Calculated properties

Formula	Symmetry	Functional	Constant-volume specific heat capacity at 298 K [J/g·K]
SeO2	P212121	r²SCAN+rVV10	0.512